Computed values

When the reaction Ge-H* + Ru(EtCp)2 → Ge-Ru(EtCp)* + EtCpH (Ru(EtCp)2 = bis(ethylcyclopentadienyl)ruthenium) at a full inhibitor layer of (dimethylamino)trimethylsilane (bound by SiMe3(NMe2) + H* → SiC3H9* + C2H7N; 3.3 per nm²) on Si0.5Ge0.5(100) terminated with OH on the Si atom and H on the Ge atom of every dimer, on alternate sides of the row (1.22 nm² supercell) is calculated with ωB97M-V//r²SCAN+rVV10 (remark: not checked against measurements; a structure isn't fully relaxed; from a constrained structure, not a true saddle; one random arrangement of the alloy), the ΔE‡ relative to the separated reactants is 6.02 eV and the reaction barrier from the adsorbed state is 6.67 eV.
We ran optB88-vdW//r²SCAN+rVV10 on the reaction O-H* + HfCpCl3 → O-Hf(C5H5)Cl2* + HCl (HfCpCl3 = trichloro(cyclopentadienyl)hafnium) at a full inhibitor layer of acetylacetone (enol) (bound by Hacac + OH* → C5H7O2* + H2O; 3.3 per nm²), less one molecule per cell, on amorphous HfO2 surface with an OH density of 6.7 nm⁻² (1.19 nm² supercell) (remark: not checked against measurements; from a constrained structure, not a true saddle; one patch of a glass that a learned potential made; the inhibitors move aside, over an unknown barrier; the true top may be higher) and found that its ΔE‡ relative to the separated reactants is 0.27 eV, its reaction barrier from the adsorbed state is 0.95 eV and its change in transition-state energy on inhibition, inhibited minus uninhibited, most favourable site on each surface is 1.46 eV.
We ran rev-vdW-DF2//r²SCAN+rVV10 on the reaction [C11H19O2]* + Ru(EtCp)2 → EtCp* + [C11H19O2]Ru(EtCp)* (Ru(EtCp)2 = bis(ethylcyclopentadienyl)ruthenium) at a full inhibitor layer of 2,2,6,6-tetramethyl-3,5-heptanedione (enol) (bound by Hthd → C11H19O2* + ½ H2; 1.7 per nm²), less one molecule per cell, on pristine (100) surface of TiN (1.78 nm² supercell) (remark: not checked against measurements; from a constrained structure, not a true saddle; its electronic state is in doubt) and found that its ΔE‡ relative to the separated reactants is 4.42 eV and its reaction barrier from the adsorbed state is 5.59 eV.
We ran optB88-vdW//r²SCAN+rVV10 on the reaction O-H* + MoO2Cl2 → O-MoO2Cl* + HCl at a full inhibitor layer of butylphosphonic acid (bound by BuPO3H2 + OH* → PC4H10O3* + H2O; 1.4 per nm²) on a-WO3 surface (4.1 OH nm⁻²) representing the native oxide of tungsten (1.46 nm² supercell) (remark: not checked against measurements; an unconfirmed saddle; one patch of a glass that a learned potential made) and found that its ΔE‡ relative to the separated reactants is -0.41 eV, its reaction barrier from the adsorbed state is 0.42 eV and its change in transition-state energy on inhibition, inhibited minus uninhibited, most favourable site on each surface is -0.13 eV.
We ran optB88-vdW//r²SCAN+rVV10 on the reaction Ru(tmm)(CO)3 → Ru(CO)3* + tmm* (Ru(tmm)(CO)3 = tricarbonyl(trimethylenemethane)ruthenium) at a full inhibitor layer of 1,2,4-triazole (bound by triazole → C2H2N3* + ½ H2; 5.4 per nm²) on bare Cu(111) (1.48 nm² cell) (remark: not checked against measurements; a lower path may exist; from a constrained structure, not a true saddle; the inhibitors move aside, over an unknown barrier) and found that its ΔE‡ relative to the separated reactants is 1.50 eV, its reaction barrier from the adsorbed state is 2.08 eV and its change in transition-state energy on inhibition, inhibited minus uninhibited, most favourable site on each surface is 1.60 eV.
When the reaction [C4H9S]* + Ru(acac)2(CO)2 → [C4H9S]Ru(acac)2(CO)* + CO (Ru(acac)2(CO)2 = bis(acetylacetonato)dicarbonylruthenium) at a full inhibitor layer of butanethiol (bound by BuSH → C4H9S* + ½ H2; 5.7 per nm²) on Ru(0001) (clean surface) (1.57 nm² supercell) is calculated with optB88-vdW//r²SCAN+rVV10 (remark: not checked against measurements; from a constrained structure, not a true saddle), the ΔE‡ relative to the separated reactants is 7.20 eV and the reaction barrier from the adsorbed state is 8.01 eV.
When the reaction [C4H9S]* + Mo(C6H6)2 → [C4H9S]Mo(C6H6)* + C6H6 at a full inhibitor layer of butanethiol (bound by BuSH → C4H9S* + ½ H2; 6.1 per nm²) on W(110) (clean surface) (1.48 nm² supercell) is calculated with optB88-vdW//r²SCAN+rVV10 (remark: not checked against measurements; a structure isn't fully relaxed; from a constrained structure, not a true saddle), the ΔE‡ relative to the separated reactants is 8.74 eV.
When the reaction N-H* + Hf(NMe2)4 → N-Hf(NMe2)3* + HNMe2 (Hf(NMe2)4 = tetrakis(dimethylamido)hafnium) at a full inhibitor layer of benzoic acid (bound by PhCOOH + NH2* → C7H5O2* + NH3; 4.3 per nm²) on amorphous Si3N4 with 4.3 NH2 and 4.3 NH per nm² (1.16 nm² cell) is calculated with rev-vdW-DF2//r²SCAN+rVV10 (remark: not checked against measurements; from a constrained structure, not a true saddle; its edge-sharing tetrahedra may be unusually reactive; one patch of a glass that a learned potential made; the slab has a lower form), the ΔE‡ relative to the separated reactants is 7.68 eV, the reaction barrier from the adsorbed state is 8.35 eV and the change in transition-state energy on inhibition, inhibited minus uninhibited, most favourable site on each surface is 8.31 eV.
When the reaction Ru(PhEt)* + H2 → Ru(H2)* + PhEt on amorphous MoO3 with 4.1 OH per nm² (a model of molybdenum's native oxide), carrying the product of Ru(PhEt)(Et-chd) → Ru(PhEt)* + Et-chd (1.46 nm² cell) is calculated with r²SCAN+rVV10 (remark: not checked against measurements; a lower path may exist; from a constrained structure, not a true saddle; its electronic state is in doubt; one patch of a glass that a learned potential made; the precursor's own reaction is doubtful), the ΔE‡ relative to the separated reactants is 0.57 eV.
When the reaction Ru(tmm)(CO)3 → Ru(tmm)(CO)2* + CO (Ru(tmm)(CO)3 = tricarbonyl(trimethylenemethane)ruthenium) at a full inhibitor layer of butanethiol (bound by BuSH + NH2* → C4H9S* + NH3; 3.4 per nm²), less one molecule per cell, on Si(100)-(2×1), with one NH2 and one H on each dimer, and every NH2 on the same side of the row (1.18 nm² cell) is calculated with r²SCAN+rVV10 (remark: not checked against measurements; an unconfirmed saddle), the ΔE‡ relative to the separated reactants is 1.33 eV, the reaction barrier from the adsorbed state is 1.93 eV and the change in transition-state energy on inhibition, inhibited minus uninhibited, most favourable site on each surface is 0.12 eV.
When the reaction O-H* + MoO2Cl2 → O-MoO2Cl* + HCl at a full inhibitor layer of pinacolborane (bound by HBpin + H* → BC6H12O2* + H2; 2.7 per nm²) on amorphous Al2O3 surface with an OH density of 7.2 nm⁻² (1.11 nm² supercell) is calculated with r²SCAN+rVV10 (remark: not checked against measurements; from a constrained structure, not a true saddle; one patch of a glass that a learned potential made; the slab has a lower form), the ΔE‡ relative to the separated reactants is 0.31 eV and the reaction barrier from the adsorbed state is 0.92 eV.
When the reaction Ta(NMe2)5 → Ta(NMe2)4* + NMe2* (Ta(NMe2)5 = pentakis(dimethylamido)tantalum) at a full inhibitor layer of acetic acid (bound by AcOH → C2H3O2* + ½ H2; 5.2 per nm²) on pristine cubic TaN(100), distorted (1.54 nm² supercell) is calculated with optB88-vdW//r²SCAN+rVV10 (remark: not checked against measurements; from a constrained structure, not a true saddle; its electronic state is in doubt; the ideal slab's distortion is peculiar to this cell), the ΔE‡ relative to the separated reactants is 3.44 eV, the reaction barrier from the adsorbed state is 4.21 eV and the change in transition-state energy on inhibition, inhibited minus uninhibited, most favourable site on each surface is 5.79 eV.
When the reaction [C8H18O3P]* + MoO2Cl2 → Cl* + [C8H18O3P]MoO2Cl* at a full inhibitor layer of octylphosphonic acid (bound by OctPO3H2 → PC8H18O3* + ½ H2; 5.9 per nm²) on Mo(110) (clean surface) (1.54 nm² supercell) is calculated with r²SCAN+rVV10 (remark: not checked against measurements; a structure isn't fully relaxed; from a constrained structure, not a true saddle; its electronic state is in doubt), the ΔE‡ relative to the separated reactants is 3.94 eV and the reaction barrier from the adsorbed state is 4.54 eV.
We ran HSE06-D3(BJ)//r²SCAN+rVV10 on the reaction O-H* + MoCl5 → O-MoCl4* + HCl at a full inhibitor layer of trimethoxy(propyl)silane (bound by Si(nPr)(OMe)3 + H* → SiC5H13O2* + CH4O; 2.3 per nm²), less one molecule per cell, on hydroxylated monoclinic ZrO2(-111), with 4.5 bridging OH per nm² (1.33 nm² cell) (remark: not checked against measurements; other bonds change too) and found that its ΔE‡ relative to the separated reactants is -2.83 eV, its change in transition-state energy on inhibition, inhibited minus uninhibited, most favourable site on each surface is -0.39 eV, its final-state energy with products adsorbed, relative to reactants at infinite separation is -3.17 eV and its overall energy change of reaction from isolated reactants to isolated products is -3.02 eV.
When the reaction MoCl5 → MoCl4* + Cl* on hydroxyl-covered hexagonal La2O3(0001) (OH coverage 10.0 nm⁻²) (1.20 nm² supercell) is calculated with rev-vdW-DF2//r²SCAN+rVV10 (remark: r2SCAN+rVV10 missed its lab check on barriers; a higher saddle may lie on the way; a lower path may exist; other bonds change too; the slab has a lower form; the surface has many forms, and lower ones may exist), the ΔE‡ relative to the separated reactants is -3.65 eV.
When the reaction Co(CO)3(NO) → Co(CO)2(NO)* + CO at a full inhibitor layer of (dimethylamino)trimethylsilane (bound by SiMe3(NMe2) + H* → SiC3H9* + C2H7N; 2.8 per nm²), less one molecule per cell, on amorphous SiO2 with 4.1 OH per nm² (1.45 nm² cell) is calculated with optB88-vdW//r²SCAN+rVV10 (remark: not checked against measurements; from a constrained structure, not a true saddle; one patch of a glass that a learned potential made; the slab has a lower form), the ΔE‡ relative to the separated reactants is 0.74 eV, the reaction barrier from the adsorbed state is 1.47 eV and the change in transition-state energy on inhibition, inhibited minus uninhibited, most favourable site on each surface is 0.18 eV.
We ran r²SCAN+rVV10 on the reaction [C4H9S]* + MoO2Cl2 → Cl* + [C4H9S]MoO2Cl at a full inhibitor layer of butanethiol (bound by BuSH → C4H9S* + ½ H2; 7.0 per nm²) on Rh(111) (clean surface) (0.99 nm² supercell) (remark: not checked against measurements; a lower path may exist; an inhibitor lifts off the surface, over an unknown barrier; from a constrained structure, not a true saddle; includes a rearrangement of the surface; r2SCAN+rVV10's magnetism here may be an artefact) and found that its ΔE‡ relative to the separated reactants is 4.38 eV and its reaction barrier from the adsorbed state is 4.91 eV.
When the reaction MoOF3* + H2 → MoHF3(OH)* on AlN(0001) terminated by 75% Al-NH2 and 25% Al-NH3, following the surface step N-H(s) + MoOF4 → N-MoOF3(s) + HF (1.00 nm² supercell) is calculated with ωB97M-V//r²SCAN+rVV10 (remark: not checked against measurements; the polar slab has an unscreened field; the precursor's own reaction is doubtful; the reference surface relaxed to a lower form), the ΔE‡ relative to the separated reactants is 1.87 eV and the final-state energy with products adsorbed, relative to reactants at infinite separation is 0.61 eV.
When the reaction O-[C3H9Si]* + Ru(EtCp)2 → O-Ru(EtCp)* + [C3H9Si]EtCp (Ru(EtCp)2 = bis(ethylcyclopentadienyl)ruthenium) at a full inhibitor layer of (dimethylamino)trimethylsilane (bound by SiMe3(NMe2) + H* → SiC3H9* + C2H7N; 2.5 per nm²), less one molecule per cell, on a-Si2N2O with mixed termination (1.7 NH2 + 3.4 OH + 3.4 NH per nm²) (1.18 nm² supercell) is calculated with optB88-vdW//r²SCAN+rVV10 (remark: not checked against measurements; a higher saddle may lie on the way; from a constrained structure, not a true saddle; its edge-sharing tetrahedra may be unusually reactive; one patch of a glass that a learned potential made; the slab has a lower form), the ΔE‡ relative to the separated reactants is 2.93 eV and the reaction barrier from the adsorbed state is 3.91 eV.
When the reaction [C4H9O3P]H* + Ru(EtCp)2 → [C4H9O3P]Ru(EtCp)* + EtCpH (Ru(EtCp)2 = bis(ethylcyclopentadienyl)ruthenium) at a full inhibitor layer of butylphosphonic acid (bound by BuPO3H2 + OH* → PC4H10O3* + H2O; 3.8 per nm²), less one molecule per cell, on amorphous RuO2 film on Ru(0001) bearing 3.8 OH/nm² (model of the native oxide on Ru) (1.57 nm² supercell) is calculated with r²SCAN+rVV10 (remark: not checked against measurements; from a constrained structure, not a true saddle; its electronic state is in doubt; one patch of a glass that a learned potential made; the reference layer relaxed to a lower form), the ΔE‡ relative to the separated reactants is 1.39 eV.
When the reaction Hf(NMe2)4 → Hf(NMe2)3* + NMe2* (Hf(NMe2)4 = tetrakis(dimethylamido)hafnium) at a full inhibitor layer of (dimethylamino)trimethylsilane (bound by SiMe3(NMe2) + H* → SiC3H9* + C2H7N; 2.8 per nm²) on OH-terminated wurtzite ZnO(0001) with a bridging hydroxyl density of 5.6 nm⁻² (1.44 nm² supercell) is calculated with r²SCAN+rVV10 (remark: not checked against measurements; an unconfirmed saddle; the polar slab has an unscreened field), the ΔE‡ relative to the separated reactants is 1.75 eV, the reaction barrier from the adsorbed state is 2.31 eV and the change in transition-state energy on inhibition, inhibited minus uninhibited, most favourable site on each surface is 4.77 eV.
We ran rev-vdW-DF2//r²SCAN+rVV10 on the reaction [C2H5O]* + Ru(tmm)(CO)3 → [C2H5O]Ru(tmm)(CO)2* + CO (Ru(tmm)(CO)3 = tricarbonyl(trimethylenemethane)ruthenium) at a full inhibitor layer of ethanol (bound by EtOH + OH* → C2H5O* + H2O; 5.7 per nm²), less one molecule per cell, on wurtzite-structure (B4) CoO(0001) with 5.7 bridging OH per nm², standing in for the native oxide of cobalt (1.40 nm² supercell) (remark: not checked against measurements; from a constrained structure, not a true saddle; other bonds change too; this method nearly closes the oxide's gap) and found that its ΔE‡ relative to the separated reactants is 3.03 eV and its reaction barrier from the adsorbed state is 3.33 eV.
When the reaction [C5H14NSi]* + CoCp(CO)2 → C5H5* + [C5H14NSi]Co(CO)2* (CoCp(CO)2 = dicarbonyl(cyclopentadienyl)cobalt) at a full inhibitor layer of (dimethylamino)trimethylsilane (bound by SiMe3(NMe2) → SiC5H14N* + ½ H2; 2.0 per nm²) on Co(0001) (clean surface) (1.47 nm² supercell) is calculated with rev-vdW-DF2//r²SCAN+rVV10 (remark: not checked against measurements; from a constrained structure, not a true saddle), the ΔE‡ relative to the separated reactants is 1.45 eV and the reaction barrier from the adsorbed state is 3.02 eV.